{"formula": "HfS2", "sg": "P-3m1", "case": "1T polytype, in shear on (0001) along [2-1-10], other stresses relaxed", "xc": "r²SCAN+rVV10", "remark": "the indices depend on the axes' setting, which may be turned 180° about c from the usual one", "separation of the hafnium–sulfur neighbours most extended by the load when sheared to 8.4% strain [Å]": 2.541, "separation of the hafnium–sulfur neighbours most extended by the load when sheared to 9.5% strain [Å]": 2.541, "separation of the hafnium–sulfur neighbours most extended by the load when sheared to 10.5% strain [Å]": 2.541, "separation of the hafnium–sulfur neighbours most extended by the load when sheared to 14% strain [Å]": 2.540}